{"compound": "monoclinic ZrO2", "space_group": "P21/c", "system": "Al on Zr's site next to Y on Zr's site, charge -1, spin 1/2, about C1 symmetry, nucleus: Zr with 7 O at 2.05 to 2.28 Å, 6.76 Å from the atom with the most spin", "method": "DD-PBE0 on HSE06 geometries", "remark": "this charge is never the stable one; the isotropic part is numerically unsure by about 3 MHz; the isotropic part lacks core polarization", "isotropic ⁹¹Zr HFCC [MHz]": -1.25}